First-principles data

We ran PBE0-D3(BJ)//ωB97X-D3(BJ) on the reactant complex of the gas-phase abstraction Ir(EtCp)(CO)2 + O → Ir(cyclo[C(CHCH3)CHCHCHCH])(CO)2 + OH (triplet multiplicity) (remark: not checked against measurements) and found that its enthalpy at 298 K relative to the separated reactants is -54.3 kJ/mol.
We ran ωB97M-V//ωB97X-D3(BJ) on the pre-reaction complex of the gas-phase protolysis ScBr2F + HF → ScBrF2 + HBr (S = 0) (remark: not checked against measurements) and found that its enthalpy at 298 K relative to the separated reactants is -78.2 kJ/mol.
We ran ωB97M-V//ωB97X-D3(BJ) on the product complex of the gas-phase ligand exchange Cu(dmap)2 + BCl3 → Cu(dmap)Cl + BCl2OCH(CH2N(CH3)2)(CH3) (doublet; dmap: 1-dimethylamino-2-propoxide) (remark: not checked against measurements) and found that its enthalpy at 298 K relative to the separated reactants is -217.1 kJ/mol.
When the reactant complex of the gas-phase ligand exchange Cu(dmap)2 + Zn(C2H5)2 → Cu(C2H5)(dmap) + Zn(C2H5)(dmap) (doublet; dmap: 1-dimethylamino-2-propoxide) is calculated with PBE0-D3(BJ)//ωB97X-D3(BJ) (remark: not checked against measurements), the enthalpy at 298 K relative to the separated reactants is -64.8 kJ/mol.
When the reactant complex of the gas-phase protolysis Mo(N(CH3)2)4 + CH3CH(CH3)OH → Mo(CH3CH(CH3)O)(N(CH3)2)3 + HN(CH3)2 (singlet) is calculated with r2SCAN-D4//ωB97X-D3(BJ) (remark: not checked against measurements), the enthalpy at 298 K relative to the separated reactants is -27.7 kJ/mol.
We ran PW6B95-D3(BJ)//ωB97X-D3(BJ) on the reactant complex of the gas-phase abstraction Al(C2H5)3 + F → Al(C2H4)(C2H5)2 + HF (doublet) (remark: not checked against measurements) and found that its enthalpy at 298 K relative to the separated reactants is -396.1 kJ/mol.
When an intermediate in the gas-phase ligand-exchange reaction Pt(CH2CHCH2)2 + SiCl(CH3)3 → Pt(CH2CHCH2)Cl + Si(CH2CHCH2)(CH3)3 (singlet, Pt–C not yet broken, Pt–Cl already formed, no other reacting bond present) is calculated with PBE0-D3(BJ)//ωB97X-D3(BJ) (remark: not checked against measurements), the enthalpy at 298 K relative to the separated reactants is 43.7 kJ/mol.
When an intermediate in the gas-phase ligand-exchange reaction NiCl2 + SiH2Cl2 → NiHCl + SiHCl3 (2S + 1 = 3, old and new bonds coexisting) is calculated with ωB97M-V//ωB97X-D3(BJ) (ωB97X-V for some structures) (remark: not checked against measurements), the enthalpy at 298 K relative to the separated reactants is 24.5 kJ/mol.
We ran PBE0-D3(BJ)//ωB97X-D3(BJ) on the product complex of the gas-phase ligand exchange Hf(N(CH3)2)4 + Al(CH3)2Cl → Hf(N(CH3)2)3Cl + Al(N(CH3)2)(CH3)2 (S = 0) (remark: not checked against measurements) and found that its enthalpy at 298 K relative to the separated reactants is -208.1 kJ/mol.
When the product complex of the gas-phase protolysis Ti(N(CH3)2)2Cl2 + HI → Ti(N(CH3)2)Cl2I + HN(CH3)2 (S = 0) is calculated with PW6B95-D3(BJ)//ωB97X-D3(BJ) (remark: not checked against measurements), the enthalpy at 298 K relative to the separated reactants is -115.7 kJ/mol.
We ran PW6B95-D3(BJ)//ωB97X-D3(BJ) on the reactant complex of the gas-phase abstraction Cu(P(CH3)3)(acac) + H → Cu(P(CH2)(CH3)2)(acac) + H2 (doublet; acac: acetylacetonate) (remark: not checked against measurements) and found that its enthalpy at 298 K relative to the separated reactants is -97.4 kJ/mol.
We ran r2SCAN-D4//ωB97X-D3(BJ) on the pre-reaction complex of the gas-phase protolysis InCl3 + (CH3)2NNH2 → In(CH3N(CH3)NH)Cl2 + HCl (S = 0) (remark: not checked against measurements) and found that its enthalpy at 298 K relative to the separated reactants is -143.7 kJ/mol.
We ran ωB97M-V//ωB97X-D3(BJ) on the reactant complex of the gas-phase abstraction Al(CH3CH(CH3)O)(CH3)2 + CF3 → Al(CH3CH(CH3)O)(CH2)(CH3) + CHF3 (multiplicity = 2) (remark: not checked against measurements) and found that its enthalpy at 298 K relative to the separated reactants is -16.0 kJ/mol.
We ran PW6B95-D3(BJ)//ωB97X-D3(BJ) on the reactant complex of the gas-phase ligand exchange Ru(dmpd)2 + AlCl3 → Ru(dmpd)Cl + Al(dmpd)Cl2 (singlet; dmpd: 2,4-dimethylpentadienyl) (remark: not checked against measurements) and found that its enthalpy at 298 K relative to the separated reactants is -102.4 kJ/mol.
When the reactant complex of the gas-phase protolysis Cu(P(CH3)3)(acac) + N2H4 → Cu(P(CH3)3)(NH2NH) + Hacac (singlet; Hacac: acetylacetone (enol), acac: acetylacetonate) is calculated with PBE0-D3(BJ)//ωB97X-D3(BJ) (remark: not checked against measurements), the enthalpy at 298 K relative to the separated reactants is -44.9 kJ/mol.
When the product complex of the gas-phase protolysis Cu(P(CH3)3)Cp + N2H4 → Cu(P(CH3)3)(NH2NH) + CpH (S = 0) is calculated with PW6B95-D3(BJ)//ωB97X-D3(BJ) (remark: not checked against measurements), the enthalpy at 298 K relative to the separated reactants is 82.0 kJ/mol.